1. Ca3Mg4 (space group No. 139), (110) slab, 7.9 Å film: GGA-PBEsol E_surf 0.61 J/m^2
2. Pt2Ni3Sn4 (space group No. 156), (11-20) slab, 8.3 Å film: vdW-DF3-opt2 (remark: doubtful: it includes the strain energy of another functional's geometry) E_surf 1.28 J/m^2